Computed values

formula & symmetry & system & theory & result \\
\hline
LaB2C2 & I4/mcm & on the lattice of YB2C2 & DFT-r2SCAN & average nearest-neighbour interatomic distance 1.758 Å; average distance from the La site to its 16 nearest neighbors 2.717 Å \\
ordered MgSn$_{2}$S$_{2.5}$Se$_{0.5}$ & Pmm2, No. 25 & constrained to the Mg$_{2}$Pb$_{4}$S$_{5}$Se lattice & DFT-HSE06 & average nearest-neighbour interatomic distance 2.723 Å; average distance from the Sn site to its 6 nearest neighbors 2.965 Å \\
Ti2AgH2 & I4/mmm & on the lattice of Ti2FeH2 & DFT-r2SCAN & average nearest-neighbour interatomic distance 1.980 Å; average distance from the Ag site to its 8 nearest neighbors 2.661 Å \\
Co4PtAl5 & P4/mmm & +1.12% shear strain between [110] and [001] & DFT-r2SCAN & average nearest-neighbour interatomic distance 2.460 Å; smallest first-neighbour distance of platinum 2.660 Å; longest Pt bond length in the first coordination shell 2.805 Å \\
Ni$_{5}$PTe$_{2}$ & I4/mmm, No. 139 & constrained to the Ni$_{5}$AsTe$_{2}$ lattice & r²SCAN+rVV10 & average nearest-neighbour interatomic distance 2.395 Å; average distance from the P site to its 12 nearest neighbors 2.448 Å \\
Ta$_{3}$Nb$_{2}$CN$_{4}$ & P$\bar{6}$m2, No. 187 & - & DFT-r2SCAN & average nearest-neighbour interatomic distance 2.217 Å; unit-cell parameter a 2.962 Å; c lattice constant 14.38 Å; average distance from the Nb site to its 6 nearest neighbors 2.251 Å \\
LaAuSe$_{2}$ (lanthanum gold selenide) & Pnnm, No. 58 & constrained to the LaAuS$_{2}$ lattice & DFT-HSE06 & average nearest-neighbour interatomic distance 2.565 Å; d$_{avg}$ (Se site to first-shell neighbours) 2.446 Å \\
Hf$_{3}$S$_{2}$Se$_{3}$Te & Cm, No. 8 & constrained to the Mo$_{3}$S$_{2}$Se$_{3}$Te lattice & r²SCAN+D3(BJ) & average nearest-neighbour interatomic distance 2.528 Å; average distance from the Hf site to its 6 nearest neighbors 2.603 Å \\
ZrIr$_{2}$Ga intermetallic & I4/mmm, No. 139 & constrained to the TiIr$_{2}$Ga lattice & DFT-r2SCAN & average nearest-neighbour interatomic distance 2.668 Å; average distance from the Zr site to its 12 nearest neighbors 2.740 Å \\
Mo$_{3}$In intermetallic & Cmmm, No. 65 & constrained to the Nb$_{3}$In lattice & DFT-r2SCAN & average nearest-neighbour interatomic distance 2.807 Å; average distance from the Mo site to its 14 nearest neighbors 3.075 Å \\
SrSe (strontium selenide) & R3m, No. 160 & constrained to the SrS lattice & DFT-HSE06 & average nearest-neighbour interatomic distance 3.013 Å; average distance from the Se site to its 6 nearest neighbors 3.029 Å \\
zincblende ZnTe & - & +1.5% [001]/[110] shear strain & DFT-r2SCAN & average nearest-neighbour interatomic distance 2.641 Å; smallest first-neighbour distance of zinc 2.641 Å; longest Zn bond length in the first coordination shell 2.654 Å \\
SrPdCu2 & R-3m & on the lattice of SrAgCu2 & DFT-r2SCAN & average nearest-neighbour interatomic distance 2.650 Å; average distance from the Pd site to its 6 nearest neighbors 2.555 Å \\
TaV$_{2}$ intermetallic & I4/mmm, No. 139 & constrained to the ZrV$_{2}$ lattice & DFT-r2SCAN & average nearest-neighbour interatomic distance 2.718 Å; average distance from the Ta site to its 14 nearest neighbors 2.991 Å \\
SrPtCu & P-6m2 & on the lattice of SrPtZn & DFT-r2SCAN & average nearest-neighbour interatomic distance 2.779 Å; average distance from the Cu site to its 3 nearest neighbors 2.511 Å \\
BaSr$_{2}$ZnSi$_{2}$O$_{8}$ & P$\bar{3}$m1, No. 164 & -2.25% (11$\bar{2}$0) biaxial strain, out-of-plane dimension fixed & DFT-r2SCAN & average nearest-neighbour interatomic distance 1.826 Å; smallest first-neighbour distance of oxygen 1.588 Å; longest O bond length in the first coordination shell 1.634 Å \\
ordered SrTe$_{0.25}$Se$_{0.75}$ & R$\bar{3}$m, No. 166 & constrained to the Ba$_{4}$TeSe$_{3}$ lattice & DFT-r2SCAN & average nearest-neighbour interatomic distance 3.359 Å; average distance from the Sr site to its 6 nearest neighbors 3.376 Å \\
ordered In$_{0.5}$Al$_{0.5}$Bi & P$\bar{4}$m2, No. 115 & constrained to the InAlSb$_{2}$ lattice & DFT-r2SCAN & average nearest-neighbour interatomic distance 2.738 Å; average distance from the Bi site to its 4 nearest neighbors 2.756 Å \\
PdMgF$_{6}$ (palladium magnesium fluoride) & R$\bar{3}$, No. 148 & constrained to the PdZnF$_{6}$ lattice & DFT-r2SCAN & average nearest-neighbour interatomic distance 1.924 Å; average distance from the Mg site to its 6 nearest neighbors 1.992 Å \\
NbTaV intermetallic & Imma, No. 74 & +3% [100]/[001] shear strain & DFT-r2SCAN & average nearest-neighbour interatomic distance 2.711 Å; smallest first-neighbour distance of niobium 2.992 Å; longest Nb bond length in the first coordination shell 3.263 Å \\
Fe3CoPd2 & P4/mmm & on the lattice of Fe3CoNi2 & DFT-PBEsol & average nearest-neighbour interatomic distance 2.412 Å; average distance from the Pd site to its 12 nearest neighbors 2.527 Å \\
BeCd2Te3 & Cmc21 & on the lattice of BeHg2Te3 & DFT-r2SCAN & average nearest-neighbour interatomic distance 2.581 Å; average distance from the Cd site to its 4 nearest neighbors 2.837 Å \\
Pb$_{2}$Hg$_{3}$Te$_{5}$ (lead mercury telluride) & I$\bar{4}$m2, No. 119 & constrained to the Cd$_{2}$Hg$_{3}$Te$_{5}$ lattice & DFT-r2SCAN & average nearest-neighbour interatomic distance 2.797 Å; average distance from the Pb site to its 4 nearest neighbors 3.005 Å \\
YPdCu$_{4}$ intermetallic & R3m, No. 160 & constrained to the YPdAu$_{4}$ lattice & DFT-r2SCAN & average nearest-neighbour interatomic distance 2.760 Å; d$_{avg}$ (Cu site to first-shell neighbours) 2.970 Å \\
MgAgInSn intermetallic & P3m1, No. 156 & constrained to the MgPdInSn lattice & DFT-r2SCAN & average nearest-neighbour interatomic distance 2.735 Å; average distance from the Ag site to its 8 nearest neighbors 2.765 Å \\
Ge$_{7}$STe$_{6}$ & R$\bar{3}$m, No. 166 & constrained to the Sn$_{7}$STe$_{6}$ lattice & DFT-r2SCAN & average nearest-neighbour interatomic distance 3.132 Å; average distance from the Ge site to its 6 nearest neighbors 3.145 Å \\
TiBiS$_{2}$ (titanium bismuth sulfide) & P$\bar{6}$m2, No. 187 & +1.8% [11$\bar{2}$0]/[0001] shear strain & DFT-r2SCAN & average nearest-neighbour interatomic distance 2.554 Å; smallest first-neighbour distance of bismuth 2.826 Å; longest Bi bond length in the first coordination shell 2.826 Å \\
SnAs$_{2}$Se$_{2}$Te$_{2}$ & R3m, No. 160 & constrained to the SnSb$_{2}$Se$_{2}$Te$_{2}$ lattice & rVV10 & average nearest-neighbour interatomic distance 2.909 Å; d$_{avg}$ (As site to first-shell neighbours) 2.904 Å \\
Ag$_{5}$Cu$_{3}$ intermetallic & P4/mmm, No. 123 & +1.5% uniaxial deformation along [110], cell otherwise fixed & DFT-r2SCAN & average nearest-neighbour interatomic distance 2.678 Å; smallest first-neighbour distance of silver 2.689 Å; longest Ag bond length in the first coordination shell 3.141 Å \\
ordered In$_{0.875}$Al$_{0.125}$P & F$\bar{4}$3m, No. 216 & constrained to the In$_{7}$AlAs$_{8}$ lattice & DFT-r2SCAN & average nearest-neighbour interatomic distance 2.585 Å; average distance from the P site to its 4 nearest neighbors 2.622 Å \\
As3PSe6 & Pm & on the lattice of As3PTe6 & r²SCAN+D3(BJ) & average nearest-neighbour interatomic distance 2.413 Å; d$_{avg}$ (Se site to first-shell neighbours) 2.792 Å \\
PrNiB$_{2}$ (praseodymium nickel boride) & Amm2, No. 38 & constrained to the PrNiC$_{2}$ lattice & DFT-PBEsol & average nearest-neighbour interatomic distance 1.930 Å; d$_{avg}$ (B site to first-shell neighbours) 1.584 Å \\